Task: estimate the RPBE on rescaled r²SCAN geometries result for (111) cleavage through a layer of substitutional W on Rh sites in Rh (Fm3̄m, no. 225) (W coverage 4.0 atoms nm⁻² or 1 per 4 primitive 1×1 cells, no net cell charge, cleavage through a 2.19 Å interlayer gap) (remark: the same calculation in r2SCAN missed its lab check; may be of another magnetic state).
Answer: change in relaxed work of separation per W atom (bulk-to-surface segregation energy, negative if embrittling) 0.62 eV and relative change in relaxed cleavage energy compared with the pristine crystal 10.6 %